{"compound": "O-covered Ir(100) at a coverage of 10.2 O atoms/nm², starting from the clean surface", "system": "surface area of 1.18 nm² per cell", "method": "RPBE//r2SCAN+rVV10", "remark": "a rebuilt layer, which a real surface needn't reach; r2SCAN+rVV10 missed its lab check on level shifts", "vacuum level relative to the Fermi level [eV]": 6.16, "change in surface work function compared with the surface before modification [eV]": 0.76}
{"compound": "low-density a-InGaZnO4 (ρ = 5.24 g/cm³)", "system": "O atom (neighbours Ga at 1.81 Å (which has 4 O), Zn at 1.90 Å (4 O), Zn at 1.95 Å (4 O)), no defects, quench #6, broadening = 1 eV, energy calibrated to expt. ZnO peak", "method": "r2SCAN with half a core hole", "remark": "not checked against measurements; a learned potential made the glass", "O K-edge XAS peak cross-section (1st of 3 peaks) [Mb]": 1.12, "oxygen K-edge photoabsorption cross section at peak 2 of 3 [Mb]": 0.78, "O K-edge XAS peak height (absolute cross section, 3rd of 3 peaks) [Mb]": 0.69}
{"compound": "reaction [MoO(OH)3(H2O)] + C6H6O2 ⇌ [MoO(C6H4O2)(OH)(H2O)2] + H2O in aqueous solution", "system": "ligand, in any protonation state: catecholate", "method": "r2SCAN-D4/SMD//B3LYP-D4 with 12 explicit outer waters", "remark": "not checked against measurements, and ωB97M-V/SMD's mean absolute error on binding constants is 2.5 log units", "log_10 K (25 °C)": 3.5}
{"compound": "tantalum diboride", "space_group": "P6/mmm, #191", "system": "Bi at the B position", "method": "optB86b-vdW on r2SCAN geometries", "remark": "not checked against measurements", "defect formation energy of dissolved Bi, chemical potentials fixed by bulk Bi and bulk B [eV]": 12.82}
{"compound": "Si2H6* → SiH3SiH2* + H* on Ni/Si-terminated NiSi(111) with 0.6 iPr-dad per nm²", "system": "1.54 nm² cell, iPr-dad: 1,4-diisopropyl-1,4-diazabutadiene", "method": "optB88-vdW//rev-vdW-DF2", "remark": "the same calculation in rev-vdW-DF2 missed its lab check on clean surfaces' barriers; an adsorbed state may be short-lived", "forward activation barrier from the adsorbed reactant [eV]": 0.06}
{"compound": "OH on S's site in free-standing monolayer SnS (puckered)", "method": "dielectric-dependent range-separated hybrid r2SCAN", "remark": "such values missed their lab check", "(−1/+1) transition level above the valence band [eV]": 1.90, "(−1/+1) transition level below the conduction band [eV]": 1.18, "ε(+1/-1) vs. vacuum [eV]": -3.77}
{"compound": "reaction CH3OH* + F* → CH3O* + HF* on Rh(111) precovered with 9.9 F per nm²", "system": "in-plane cell area 1.01 nm²", "method": "RPBE//rev-vdW-DF2", "remark": "it binds differently on the clean surface", "coverage-induced shift of the transition-state energy from its clean-surface value, both relative to the gas phase [eV]": 0.82}
{"compound": "bare (110) face of rutile TiO2", "system": "reaction H2O → OH* + H* (dissociative adsorption), A = 1.15 nm² per surface cell", "method": "RPBE//r2SCAN+rVV10", "remark": "not checked against measurements; sensitive to the slab's thickness", "reactant adsorption energy (negative if bound) [eV]": -0.40, "ΔE_rxn from the separated reactants to the product [eV]": -0.51}
{"compound": "trinickel silicide", "space_group": "Pm-3m, #221", "system": "Ag diffusion by exchange with a vacancy, substitutional on the Ni site, paired with V_Ni", "method": "r2SCAN", "remark": "not checked against measurements", "E_b(solute–vacancy), with E_b > 0 for attraction [eV]": 0.37}
{"compound": "wolfram", "space_group": "Im-3m, #229", "system": "ledge along [01-1] characteristic of vicinal planes tilted towards (111) from the (211) face, vicinal (855), 11.8 Å terraces, step height 1 ML, no reconstruction, W site with CN = 10 for r_cut = 3.28 Å", "method": "PBEsol", "z − z_bulk (z along the outward normal of the vicinal surface) [Å]": -0.06, "mean bond-length relaxation (d − d_bulk)/d_bulk [%]": -1.5, "centre of gravity of the occupied d states referenced to the Fermi energy [eV]": -2.57}
{"compound": "superlattice built from repeated rutile TiO2/HfO2 (101) bilayers", "system": "3 then 1 cation planes per repeat, zero-stress cell, Pc (No. 7), axes as in ideal rutile", "method": "PBEsol", "remark": "the same calculation in PBEsol on the r2SCAN+rVV10 structure missed its lab check; the rutile cell can't hold a distortion that may lower it", "optical dielectric constant along the a axis": 6.38, "ion-clamped dielectric constant along b": 6.45, "high-frequency dielectric constant along c": 7.49}
{"compound": "otherwise H-covered AlN(0001)", "system": "reaction B(C2H5)3(g) + NH2* → NH(B(C2H5)2)* + C2H6(g) (exchange with a surface group; the two bonds swap partners) at a surface Al atom, H on three top atoms in four, a neighbouring Al bears H, 1.00 nm² cell", "method": "r2SCAN+rVV10", "remark": "includes a rearrangement of the surface; the surface rearranged as it relaxed", "ZPE correction to the pre-reaction adsorption energy [eV]": 0.03}
{"compound": "bare monoclinic ZrO2(-111)", "system": "N atom (bonded to 2 C and Ti, and to Zr of the surface; one of 2 alike) of intact adsorbed Ti(NMe2)4, coverage 0.75 per nm²", "method": "r2SCAN on r2SCAN+rVV10 geometries", "initial-state Bader charge of N (no core hole) [e]": -1.28, "q_Bader(N) with the core hole (hole charge included) [e]": -1.22, "adsorbate Bader electron gain in the core-hole state (overstates charge transfer)": 0.22, "range of initial-state N 1s core-level shifts among like atoms (max − min) [eV]": 0.22}
{"compound": "hydroxyl-terminated α-Al2O3(0001) at a bridging OH coverage of 15.3 nm⁻²", "system": "C atom (in C4H10AlO3; bonded to 2 H, O and C) of the adsorbed product of the step O-AlEt2* + O3 → O-AlEt(CH2CH2-OOOH)* (earlier: AlEt3 monomer binds at O-H and loses Et as C2H6), adsorbed at a surface density of 0.73 × 10¹⁴ per cm²", "method": "PBEsol ΔSCF on r2SCAN+rVV10 geometries", "remark": "its lab check passed, but had no case like this; the product may have lower forms", "C 1s binding energy (referenced to the vacuum level of the adsorbate-free surface, calibrated to one measured line) [eV]": 290.35}
{"compound": "4H-SiC(11-20) surface covered with H atoms", "system": "neutral S atom on C's site, in-plane supercell area of 1.07 nm²", "method": "RPBE//r2SCAN+rVV10", "remark": "r2SCAN+rVV10 missed its lab check; the dopant has lost some of that site's bonds", "E_seg,5→surf (negative if favorable) [eV]": -1.81, "segregation energy from the fifth atomic layer to the top atomic layer, with that site's H gone to the gas as ½ H2 (negative if favourable) [eV]": -2.60}
{"compound": "low-density amorphous SiO2", "system": "reaction Si-O + HCl → Si-Cl + H-O of one molecule with one Si-O bond, for cleavage of one 1.62 Å bond selected for a low transition-state energy, where the attacked Si has 4 O neighbors and the departing O has 2 Si neighbors, with an Si–O–Si angle of 129°", "method": "r2SCAN+rVV10", "remark": "barely checked against measurements; the glass is a bond-switching model; probably about 0.2 eV too low, to judge by coupled cluster on molecules; the attacked bond doesn't fully break", "energy of the transition state with respect to the separated reactants (free molecule and glass) [eV]": 0.61, "transition-state energy above the molecule's lowest state beside the bond [eV]": 0.95}
{"compound": "amorphous In-Ga-Zn-O (In:Ga:Zn = 2:1:2)", "system": "Zn atom (bonded to 4 O; 2.56 Å from the defect) at interstitial H (charge +1; as a hydroxyl; nearest metals Zn at 2.5 Å, Zn at 2.6 Å, In at 2.8 Å, In at 2.8 Å and In at 3.2 Å)", "method": "HSE06 on r2SCAN geometries", "remark": "such values missed their lab check; a learned potential made the glass; includes a lasting rearrangement of the glass", "electric quadrupole interaction constant C_Q(⁶⁷Zn) [MHz]": 27.8}
{"compound": "atomic H coadsorbed with a pre-existing I adlayer (8.6 atoms nm⁻²) on Al-terminated Al3Ti(110)", "system": "in-plane cell area 1.4 nm²", "method": "RPBE//rev-vdW-DF2", "remark": "the same calculation in rev-vdW-DF2 missed its lab check on clean surfaces; the surface itself rearranges; the layer rearranges into a lower form than its reference; an adsorbed state may be short-lived; the search may have missed a lower arrangement of the layer; may include a further rebuilding of the surface", "formation energy relative to H2(g) [eV]": -0.11, "E_ads − E_ads(clean surface), positive if weaker [eV]": -0.12}
{"compound": "aqueous Ta-O scission with H3PO4 as the etching species (TaO(OH)2-OTaO(OH)2 cluster for Ta2O5)", "system": "1 M etchant, 4 more waters treated explicitly, bond from the metal to the incoming group forms first", "method": "ωB97M-V/SMD//B3LYP-D4", "remark": "this method missed its lab check; includes the metal's uptake of water; the metal may hold too few waters; forms with a further bridge, which can be much lower, were left out", "relative electronic energy of the pre-reactive complex (separated reactants set to zero) [kJ/mol]": -183.3, "ΔE‡_el (separated reactants → TS1, Ta-O bond formation) [kJ/mol]": -154.5, "relative electronic energy of IM1 with the bond uncleaved and a new non-water group on the metal center (separated reactants as zero) [kJ/mol]": -202.7, "relative electronic energy of TS2 (Ta–O bond forming, separated reactants = 0) [kJ/mol]": -178.8, "electronic energy of IM2 (uncleaved, with a new non-water group attached to the metal) relative to the sum of the isolated reactant energies [kJ/mol]": -201.6, "E_elec(TS3, H transfer) − ΣE_elec(isolated reactants) [kJ/mol]": -159.9}
{"compound": "InF3(01-12)", "system": "ligand transfer F* + SiCl(CH3)3 → Cl* + SiF(CH3)3, which hands Cl to a top In atom (originally bonded to 6 F), surface area of 1.17 nm² per cell", "method": "RPBE//r2SCAN+rVV10", "remark": "r2SCAN+rVV10 missed its lab check on barriers; a more strongly bound state lies off this path", "highest overall barrier between any state and a later state, with the desorption step counted [eV]": 0.75}
{"compound": "wurtzite AlN with Sr on 25% of the cation sites and Sn on 25% of the cation sites", "system": "stress-free, one quasi-random Al24Sr12Sn12N48 cell", "method": "r2SCAN+rVV10", "remark": "the gap is narrow, which makes responses unsure", "average Born dynamical charge of N transverse to the c axis [e]": -2.69, "average Born effective charge of N, ∥ c [e]": -2.77}
{"compound": "clean RuO2(110) surface", "system": "ordered monolayer of the amine C8H19N (R-NH2 → RNH2*, R = octyl), 5.1 molecules per square nanometre, with 2 in the computational cell", "method": "rev-vdW-DF2", "remark": "not checked against measurements; r2SCAN+rVV10's magnetism here may be an artefact; without spin, though the layer may be magnetic", "reaction energy per molecule relative to the uncoated surface and gas-phase molecules (negative = favorable) [eV]": -1.96, "area-normalised energy of reaction between the uncoated substrate and the vapour (negative when exothermic) [eV/nm²]": -10.0}
{"compound": "Y3Al5O12 garnet", "system": "P at the O position", "method": "DD-RSH-CAM", "remark": "a further charge may be stable; this method missed its lab check", "most positive stable charge [e]": 7}
{"compound": "bare molybdenum (110) substrate", "system": "band of the N-C stretch of CH3 bonded to N (mixed with the N-C stretch of CH2 bonded to two Mo and N; one mode per cell) at the reacting site after the step NMe2* → MeN=CH2* + H* (earlier: NMe2 is adsorbed alone), in-plane cell area of 1.1 nm²", "method": "r2SCAN+rVV10", "remark": "the product may have lower forms", "avg. bond length (stretching bonds) [Å]": 1.463, "axial component of the bond's Cartesian interatomic force constant [eV/Å²]": 18.6, "fraction of the band's vibrational character from the assigned motion [%]": 52}
{"compound": "monoclinic hafnium dioxide", "system": "pair made of Nb at the Hf position and Zr at the Hf position, charge -1, spin 1, about C1 symmetry, nucleus: O with 3 Hf at 2.12 to 2.20 Å and 1 Nb at 2.25 Å, 2.25 Å from the atom with the most spin", "method": "r2SCAN on HSE06 geometries", "nuclear quadrupole coupling constant of ¹⁷O [MHz]": -1.05, "integrated spin magnetization in the atom's Voronoi volume [electrons]": 0.047}
{"compound": "reaction 5 Mo(N(CH3)2)4(g) + Si3H8(g) → Mo5Si3(s) + 14 HN(CH3)2(g) + 6 CH3NCH2(g)", "method": "r2SCAN+rVV10//rev-vdW-DF2", "remark": "this method missed its lab check, putting depositions too far uphill", "E_elec(products) − E_elec(reactants) [eV]": -4.69, "ΔG at 200 °C with each gas at 1 bar [eV]": -14.54, "ΔG at 300 °C with each gas at 1 bar [eV]": -16.62, "ΔG at 400 °C with each gas at 1 bar [eV]": -18.66}
{"compound": "Ag atom occupying the N lattice site of a freestanding h-BN single layer", "method": "rev-vdW-DF2", "remark": "such values missed their lab check", "(+1/+2) double donor level above the valence band [eV]": -1.34, "ε(+2/+1) vs. vacuum [eV]": -7.31, "(0/+1) donor level above the valence band [eV]": 0.64, "ε(+1/0) vs. vacuum [eV]": -5.33}
{"compound": "O_i near the a-Al2O3/a-InGaZn4O7 interface", "system": "depth of 0.1 Å in amorphous Al2O3 from interface 1, 2 O neighbor(s) in charge state +2, 2 Al and 3 Zn neighbor(s) in charge state -2", "method": "HSE06", "remark": "one site in one model; its depth differs with its charge; this method missed its lab check", "Fermi contact coupling of 17O at the atom carrying the most spin, charge state +1 [MHz]": -52.7}
{"compound": "gas-phase ion-pair formation e⁻ + TaCl3(OEt) → TaCl2(OEt)⁺ + Cl⁻ + e⁻", "method": "CCSD(T)//ωB97X-D3(BJ)", "remark": "not checked against measurements", "thermodynamic threshold (T = 0 K) [eV]": 7.47}
{"compound": "Hf0.5Zr0.5O2/SiO2/Si(001)", "system": "Zr atom (bonded to 6 O at 1.96 to 2.17 Å; 2.6 Å from the defect's centre; 0.2 Å into the amorphous SiO2 from the SiO2/Hf0.5Zr0.5O2 interface nearest the channel's lower face) at an O vacancy (charge 0; 0.8 Å into the amorphous SiO2 from the SiO2/Hf0.5Zr0.5O2 interface nearest the channel's lower face) in a stack", "method": "PBEsol ΔSCF on HSE06 geometries", "remark": "atoms' shifts narrowly missed their lab check; one small model of the interface; atoms move off their sites; without the defect, a final state kept from drawing electrons into an empty level; a final state kept from drawing electrons into an empty level", "Zr 3d core-level shift (CLS) referenced to the same atom in the defect-free cell [eV]": -0.02, "initial-state component of the Zr 3d CLS vs. the same atom in the defect-free cell [eV]": -0.01, "final-state term of ΔE_B(Zr 3d) relative to the same atom in the defect-free model [eV]": -0.01}
{"compound": "amorphous In-Ga-O with In:Ga = 2:1", "system": "O atom (neighbours Ga at 1.80 Å (which has 4 O), Ga at 1.85 Å (4 O), In at 2.24 Å (6 O); 1.92 Å from the defect) at an O vacancy (charge +2; the missing O was bonded to 3 Ga; nearest metals Ga at 2.2 Å, Ga at 2.5 Å, Ga at 2.6 Å, Ga at 2.8 Å and Ga at 3.1 Å)", "method": "r2SCAN ΔSCF", "remark": "not checked against measurements; a learned potential made the glass; the structure isn't a minimum in HSE06; without the cell's charged background, about 0.2 eV higher per unit of positive charge", "O 1s binding energy relative to the average for oxygen in the defect-free film [eV]": 0.59}
{"compound": "near-interface Ga vacancy in an a-HfO2/a-InGaZnO4 stack", "system": "1.0 Å into the a-InGaZnO4 from interface 1", "method": "HISS", "remark": "one site in one model; the glass itself may hold the carrier; the defect moves or rebonds away from this site; includes a wider rearrangement of the stack; the same calculation in HSE06 missed its lab check", "(-1/-3) charge transition level above the VBM of amorphous InGaZnO4 [eV]": 3.48}